First-principles data

Cd1 Ge1 S2 (space group No. 140) (+2.25% uniaxial strain along [001]) was studied in LDA, where its calculated band gap equals 0.00 eV.
A sheet of Bi3 S6 Sb1 was studied in PBE+D3(BJ), where its calculated band gap equals 0.96 eV.
Within PBE, HfZrSi2O8 (space group Cmm2) is found to have a calculated band gap of 2.92 eV.
Cd7 S4 Te4 Zn1 (space group No. 160) (+2% uniaxial strain along [0001]) was studied in PBEsol, where its calculated band gap equals 0.00 eV.